When Bi2Ca6Ga [P-62m, No. 189] is calculated with r²SCAN+rVV10, the formation energy is -0.74 eV/atom.
When Cu4Ni5O9 [C2/m, No. 12] is calculated with r2SCAN meta-GGA, the density is 6.75 g/cm³, the energy above competing phases is 21 meV/atom and the cohesive energy is 4.54 eV/atom.
When rubidium telluride [P-1, No. 2] is calculated with r²SCAN+rVV10, the volume is 61.4 Å³/atom.
We ran r2SCAN meta-GGA on Fe2O5Rb6 [Cm, No. 8] and found that its density is 4.02 g/cm³, its energy above competing phases is 0 meV/atom and its cohesive energy is 3.57 eV/atom.